{"formula": "TaVO5", "sg": "P2/m", "xc": "r²SCAN", "mean distance from the V site to its 6 nearest neighbours [Å]": 1.898}